We ran r²SCAN on a Ga atom (with a share of the trapped electrons; neighbours O at 1.89, 1.90 and 2.04 Å; nearest metal Zn at 2.61 Å; 1.52 Å from the defect) at an O vacancy (charge 0; the missing O was bonded to 2 Ga and 2 Zn; nearest metals Ga at 1.5 Å, Zn at 1.6 Å, Zn at 2.3 Å, Ga at 2.7 Å and Ga at 3.5 Å) in amorphous In-Ga-Zn oxide (In:Ga:Zn = 1:3:6) (remark: a learned potential made the glass) and found that its number of s electrons gained within the atom's sphere on introducing the defect is 0.12.
We ran r²SCAN on an In atom (with a share of the trapped electrons; neighbours O at 2.23, 2.34, 2.36 and 2.60 Å; nearest metal In at 3.09 Å; 1.5 Å from the defect) at an O vacancy with one H 4.4 Å away (charge -1; as H on metal; the missing O was bonded to 3 In; the metals nearest to the vacant site are In at 1.5 Å, In at 2.2 Å, Ga at 2.5 Å, In at 2.7 Å and In at 3.5 Å) in amorphous In-Ga-Zn oxide (In:Ga:Zn = 3:1:2) (remark: a learned potential made the glass; it may ionize in a larger cell; metals trap two of the electrons, and in HSE06 such forms are almost never as stable as charge +1; includes a lasting rearrangement of the glass) and found that its number of s electrons gained within the atom's sphere on introducing the defect is 0.23.
We ran r²SCAN on an In atom (with a share of the trapped electrons; neighbours O at 2.16, 2.19 and 2.21 Å; nearest metal Zn at 2.59 Å; 1.94 Å from the defect) at an O vacancy with one H 3.5 Å away (charge -1; as H on metal; the missing O was bonded to 1 In, 1 Ga and 1 Zn; the metals nearest to the vacant site are Zn at 1.7 Å, In at 1.9 Å, In at 2.4 Å, Zn at 3.3 Å and In at 3.4 Å) in amorphous In-Ga-Zn-O (In:Ga:Zn = 2:1:2) (remark: a learned potential made the glass; it may ionize in a larger cell; metals trap two of the electrons, and in HSE06 such forms are almost never as stable as charge +1) and found that its number of s electrons gained within the atom's sphere on introducing the defect is 0.22.
When a Ga atom (with a share of the trapped electrons; neighbours O at 1.88, 1.88 and 1.99 Å; nearest metal Zn at 2.50 Å; 2.54 Å from the defect) at interstitial H (charge -1; as a hydroxyl; nearest metals Zn at 2.3 Å, Zn at 2.4 Å, Zn at 2.5 Å, Ga at 2.5 Å and Zn at 2.7 Å) in amorphous Ga-Zn oxide (Ga:Zn = 1:5) is calculated with r²SCAN (remark: a learned potential made the glass; metals trap two of the electrons, and in HSE06 such forms are almost never as stable as charge +1; includes a lasting rearrangement of the glass), the number of s electrons gained within the atom's sphere on introducing the defect is 0.10.